crystal; system; theory; remark; average interatomic distance in the bonds that stretch [Å]; axial component of the bond's Cartesian interatomic force constant [eV/Å²]; relative contribution of the named vibration to the band [%]
amorphous SiO2 with 4.1 OH per nm²; "band of the Si-O stretch of O bonded to Hf and Si (mixed with the antisymmetric Hf-O stretch of O bonded to Hf and Si; the lower in wavenumber of 2 such; one mode per cell) at the reacting site after the step (O)2HfCl2* + H2O → (O)2HfCl(OH)* + HCl (earlier: HfCl4 binds at O-H and loses Cl as HCl, then the grafted group loses Cl as HCl to another O-H), 1.5 nm² cell"; r2SCAN+rVV10; "one small patch, and a learned potential made the glass; the product may have lower forms"; 1.598; 28.1; 53